the gas-phase oxygen transfer Ru(cymene) + N2O → RuO(cymene) + N2 (cymene: p-cymene) was studied in ωB97X-D3(BJ) (ωB97X-V for some structures), where its triplet-path TS entropy, step 2 of 2, at 298 K and 1 bar with respect to infinitely separated reactants equals -155.2 J/(mol K) and its ZPVE correction to ΔH‡ (triplet path, step 2 of 2, separated-reactant reference) equals -2.8 kJ mol⁻¹. the gas-phase ligand-exchange reaction WHF5 + BH3 → WH2F4 + BH2F was studied in ωB97X-D3(BJ) (ωB97X-V for some structures), where its entropy change at 298 K and 1 bar from the separated reactants to the singlet activated complex of step 2 of 2 equals -156.3 J/(mol K) and its ZPE contribution to ΔH‡ referenced to infinitely separated reactants (singlet channel, step 2 of 2) equals 13.5 kJ mol⁻¹.